Simulation summary

DFT-HSE06 predicts that the (100) face of BeAg₂SnS₄ [I4̄, tetragonal] (14.1-Å-thick slab) has a mean distance to the nearest neighbour of 2.227 Å, a distance between the film's outermost nuclei of 14.77 Å and a shortest distance between two atoms of 1.982 Å. DFT-r2SCAN gives the (001) face of Nb₂Sn₃ [Cmce, orthorhombic] (7.1-Å-thick slab) a mean distance to the nearest neighbour of 2.760 Å, a distance between the film's outermost nuclei of 6.583 Å and a shortest distance between two atoms of 2.514 Å. DFT-PBEsol predicts that the (100) surface of USbS [P4/nmm] (8.0 Å film) has a mean distance to the nearest neighbour of 2.753 Å, a distance between the film's outermost nuclei of 6.625 Å and a shortest distance between two atoms of 2.585 Å. DFT-PBEsol gives a slab model of the (110) surface of lanthanum dititanate (about 12 Å thick, orientation given in the ordered crystal's axes, with sulfur in place of the outermost oxygen) a mean distance to the nearest neighbour of 1.931 Å, a height between the outermost atoms of 11.46 Å and a distance from a replaced site to the nearest atom of the rest of the film of 2.296 Å. DFT-PBEsol gives the (112̄0) face of Pb₄SnS₅ [R3̄m, rhombohedral] (4.2-Å-thick slab) a mean distance to the nearest neighbour of 2.669 Å, a distance between the film's outermost nuclei of 2.072 Å and a shortest distance between two atoms of 2.594 Å. DFT-r2SCAN gives the (110) surface of MoPd8 [I4/mmm] (17.4 Å film) a mean distance to the nearest neighbour of 2.692 Å, a distance between the film's outermost nuclei of 15.53 Å and a shortest distance between two atoms of 2.655 Å. DFT-r2SCAN gives the (110) surface of CaYRh2 [P4/mmm] (4.8 Å film) a mean distance to the nearest neighbour of 2.730 Å, a distance between the film's outermost nuclei of 2.768 Å and a shortest distance between two atoms of 2.673 Å. DFT-r2SCAN gives the (100) surface of WTaAs3 [C2/m] (22.1 Å film) a mean distance to the nearest neighbour of 2.532 Å, a distance between the film's outermost nuclei of 20.18 Å and a shortest distance between two atoms of 2.469 Å.